Simulation summary

## lanthanum nickel cobalt oxide (La2NiCoO6) in R-3
r2SCAN+U results
density-of-states mass of conduction electrons: 2.3 m0
effective conduction band density of states (300 K): 8.9e+19 per cm³
energy difference from the first conduction band to the next with the same spin: 1.41 eV
separation between E_c↑ and E_c↓: 0.97 eV
hole effective mass m_p*: 0.63 m0
hole DOS effective mass: 1.9 m0

## BiNbO4 in C2/c
DFT-r2SCAN results
density-of-states mass of conduction electrons: 1.3 m0
effective conduction band density of states (300 K): 3.6e+19 per cm³
E_CB2 − E_CB1: 0.45 eV
hole effective mass m_p*: 2.8 m0
hole DOS effective mass: 6.2 m0
hole effective density of states (Nv) at 300 K: 3.9e+20 per cm³